First-principles data

cubic GeNb₁₂Sb₂Sn [Fm-3] was studied in DFT (r2SCAN), where its net spin moment equals 0.00 μB/atom. Within r2SCAN+rVV10, cubic ScZr [Fd-3m] is found to have a net spin moment of 0.00 μB/atom. hexagonal Ar₃Hg [P6₃/mmc] was studied in r2SCAN+D3, where its net spin moment equals 0.00 μB/atom. cubic IrPS [P2₁3] was studied in hybrid DFT (HSE06), where its net spin moment equals 0.00 μB/atom.